{"formula": "KEuP₄O₁₂", "sg": "P2₁/c", "xc": "r²SCAN shifted to the HSE06 gap", "refractive index extrapolated to infinite wavelength": 1.57, "electronic dielectric constant": 2.46, "refractive index at a wavelength of 589 nm": 1.58, "Δn (long-wavelength limit)": 0.023, "birefringence at 589 nm": 0.028, "Abbe number Vd": 51}
{"formula": "MgFeRhO₄", "sg": "P4₁22", "xc": "r²SCAN+U shifted to the HSE06 gap", "refractive index extrapolated to infinite wavelength": 2.22, "electronic dielectric constant": 4.93, "refractive index at a wavelength of 589 nm": 2.34, "Δn (long-wavelength limit)": 0.008, "birefringence at 589 nm": 0.013, "Abbe number Vd": 10}
{"formula": "NdPm₂SmN₄", "sg": "P2/m", "xc": "r²SCAN shifted to the HSE06 gap", "refractive index extrapolated to infinite wavelength": 3.75, "electronic dielectric constant": 14.1, "refractive index at a wavelength of 589 nm": 2.70, "Δn (long-wavelength limit)": 0.003, "birefringence at 589 nm": 0.012, "direct optical absorption onset E_onset at 1 μm⁻¹ [eV]": 0.67}
{"formula": "TiHSeBr", "sg": "R3m", "xc": "r²SCAN+rVV10 shifted to the HSE06 gap", "refractive index extrapolated to infinite wavelength": 3.04, "electronic dielectric constant": 9.24, "refractive index at a wavelength of 589 nm": 3.86, "Δn (long-wavelength limit)": 0.396, "birefringence at 589 nm": 0.935, "direct optical absorption onset E_onset at 1 μm⁻¹ [eV]": 2.16}
{"formula": "K₃CeBr₆", "sg": "P2₁/c", "xc": "r²SCAN+U shifted to the HSE06 gap", "refractive index extrapolated to infinite wavelength": 1.59, "electronic dielectric constant": 2.54, "refractive index at a wavelength of 589 nm": 1.61, "Δn (long-wavelength limit)": 0.005, "birefringence at 589 nm": 0.005, "Abbe number Vd": 51}
{"formula": "Sc2SeSBr2", "sg": "Pmm2", "xc": "r²SCAN+rVV10 shifted to the HSE06 gap", "refractive index extrapolated to infinite wavelength": 2.35, "electronic dielectric constant": 5.52, "refractive index at a wavelength of 589 nm": 2.52, "Δn (long-wavelength limit)": 0.199, "birefringence at 589 nm": 0.305, "direct optical absorption onset E_onset at 1 μm⁻¹ [eV]": 3.02}
{"formula": "AmBr₂F", "sg": "Cm", "xc": "r²SCAN+rVV10 shifted to the HSE06 gap", "refractive index extrapolated to infinite wavelength": 1.93, "electronic dielectric constant": 3.73, "refractive index at a wavelength of 589 nm": 2.02, "Δn (long-wavelength limit)": 0.037, "birefringence at 589 nm": 0.084, "direct optical absorption onset E_onset at 1 μm⁻¹ [eV]": 2.55}
{"formula": "Hf2ON2", "sg": "P1", "xc": "r²SCAN shifted to the HSE06 gap", "refractive index extrapolated to infinite wavelength": 2.47, "electronic dielectric constant": 6.12, "refractive index at a wavelength of 589 nm": 2.57, "Δn (long-wavelength limit)": 0.018, "birefringence at 589 nm": 0.021, "Abbe number Vd": 21}